Computed values

compound	symmetry	theory	result
Ag₂SiS₃	C2/c	r²SCAN	distance to the next valence band 0.60 eV
WOTe₇Br₅	Pcca	r2SCAN+rVV10	energy of formation -0.5 eV/atom
LaY₂Sb	Cmcm	r2SCAN+rVV10	magnetisation 0.18 T; spin polarisation at Fermi level 48 %
HfZrNi	Ima2	r²SCAN	mean Bader basin volume (Hf) 18.9 Å³; mean Bader basin volume (Zr) 17.3 Å³; mean Bader basin volume (Ni) 17.9 Å³